DFT results

rhombohedral KFrF$_{2}$ in R$\bar{3}$m, ε$_{biax}$ = -3.6% in the (0001) plane / DFT (PBEsol) / ε$_{s}$: 8.3
hexagonal Ga$_{2}$Ni$_{4}$HfY in P$\bar{6}$m2 / DFT (PBEsol) / lowest ω$_{opt}$(Γ) (< 0 if imaginary): 94.72 cm-1 / 300 K lattice-scattering resistivity in the basal plane: 17.54 μΩ-cm / ρ$_{ph}$(300 K) along c: 44.99 μΩ-cm / total EPC strength λ: 0.375 / electron mean free path at 300 K: 5.457 nm
tetragonal PbSrSe$_{2}$ in P4/mmm / TASK / harmonic mean of the directional hole effective masses: 0.189 m_e
LaCu2BiO2Se2 in P4mm, +1.5% biaxial strain in the (100) plane, other dimensions held / DFT (r2SCAN) / lowest ω$_{opt}$(Γ) (< 0 if imaginary): 26.17 cm-1
monoclinic copper aluminum telluride in Pm, P = 2 GPa / DD-PBE0 / calculated E$_{gap}$: 1.10 eV; vs experiment: CuAlTe2 (I-42d) at ambient pressure: band gap = 2.06 eV
CsIn2ClBr2 in I4/mmm / PET-MAD-S 1.6 (machine-learned potential) / atomic volume: 38.6 Å³/atom
tetragonal CuAu$_{5}$ in P4/mmm / DFT (r2SCAN) / formation energy per atom: -0.02 eV/atom
tetragonal RbO$_{4}$Cl in I$\bar{4}$2m / MS2 / formation energy per atom: -0.68 eV/atom; vs experiment: RbO4Cl (Pnma): formation enthalpy = -103.87 kcal/mol (298 K)
monoclinic La$_{6}$As$_{2}$SbBi$_{3}$ in C2/m, P = 1.5 GPa / DFT (r2SCAN) / lowest ω$_{opt}$(Γ) (< 0 if imaginary): 46.83 cm-1
tetragonal CuKI$_{2}$ in I$\bar{4}$2d / DFT (PBEsol) (remark: doubtful: it relaxed to a cell whose proportions differ from the given one's by over 8%; without LO-TO splitting) / highest-frequency Γ mode without LO–TO splitting: 163 cm-1
Ta3W2Mo in P2/m / hybrid DFT (HSE06) (remark: without LO-TO splitting) / highest-frequency Γ mode without LO–TO splitting: 231 cm-1
Si4GeC3 in P-43m, -0.8% biaxial strain in the (001) plane / HSE03 / calculated E$_{gap}$: 0.00 eV
VWSe2Te2 in P-6m2 / rVV10 / B$_{0}$: 40 GPa
hexagonal SnGe in P6$_{3}$mc, uniaxial strain ε = +0.5% along [0001] / DFT (r2SCAN) / unit cell dimension a: 4.314 angstrom / unit cell dimension c: 7.154 angstrom / mass density: 5.512 g/cm³ / mean nearest-neighbour distance: 2.650 angstrom / min. Ge–1NN distance: 2.650 angstrom / maximum first-shell bond length around germanium: 2.671 angstrom
Sc2Ge in P4/nmm / DFT (PBEsol) / lowest ω$_{opt}$(Γ) (< 0 if imaginary): 106.1 cm-1 / 300 K lattice-scattering resistivity in the basal plane: 55.08 μΩ-cm / ρ$_{ph}$(300 K) along c: 80.16 μΩ-cm / total EPC strength λ: 0.300 / electron mean free path at 300 K: 3.724 nm
monoclinic Ga$_{2}$La$_{4}$Si$_{5}$Ge in C2 / hybrid DFT (HSE06) / calculated E$_{gap}$: 0.00 eV
tetragonal Zn$_{2}$Hg$_{3}$Mg$_{3}$O$_{8}$ in P4mm / DFT (PBEsol) / atomic volume: 11.7 Å³/atom
AlBN2 in P-4m2, -1% biaxial strain in the (001) plane / DD-r2SCANH / calculated direct gap E$_{g}$,dir: 5.336 eV
CaHgBr2 in R-3m / DFT (PBEsol) / harmonic mean of the directional hole effective masses: 1.685 m_e / Hill-averaged shear modulus G$_{H}$: 4.49 GPa / polycrystalline Young's modulus (Hill): 11.34 GPa / single-crystal elastic constant C11: 23.75 GPa / single-crystal elastic constant C12: 5.64 GPa
AlNbPt2 in P4/mmm / hybrid DFT (HSE06) / electronic DOS in a window of about ±0.2 eV centered on the Fermi energy: 0.491 states/eV per atom / mean magnitude of the group velocity on the Fermi surface: 5.123 10⁵ m/s / Hill-averaged shear modulus G$_{H}$: 88.85 GPa / polycrystalline Young's modulus (Hill): 236.3 GPa / single-crystal elastic constant C11: 331.2 GPa / single-crystal elastic constant C12: 156.6 GPa
monoclinic ScAlGe$_{2}$O$_{7}$ in C2 / DFT (r2SCAN) / ε$_{s}$: 15.0
tetragonal HfBaN$_{2}$ in I$\bar{4}$2d / SOGGA / harmonic mean of the directional hole effective masses: 0.805 m_e
zincblende magnesium telluride, ε$_{biax}$ = +2.4% in the (001) plane / DFT (PBEsol) / ε$_{s}$: 8.1; vs experiment: unstrained MgTe (β, wurtzite, P63mc): static permittivity = 6.1
orthorhombic B$_{5}$N$_{3}$Sb$_{2}$ in Imm2 / DFT (PBEsol) / atomic volume: 10.6 Å³/atom